Compound, Space group, Theory, Average DOS within approximately ±0.2 eV of the Fermi level [states/eV per atom], Directionally averaged bare plasma frequency [eV], "ħω_p,ab [eV]", Free-carrier plasma energy in the c direction [eV], Orientation-averaged ρλ product [10⁻¹⁶ Ω m²], ab-plane ρ × λ [10⁻¹⁶ Ω m²]
Pt1 Rh1, P4/mmm, DFT (PBEsol), 1.732, 9.233, 9.105, 9.484, 3.217, 3.271